Simulation summary

compound	space group	functional	theoretical direct band gap [eV]	theoretical fundamental gap including spin–orbit effects [eV]	mass per unit volume [g/cm3]	decomposition energy ΔE_d (compound minus competing phases) [meV atom⁻¹]
CuBe2GaS4	I-42m	HSE06	3.61	3.39	3.52	32
In2TeO6	P321	HSE06	3.17	3.17	6.79	-107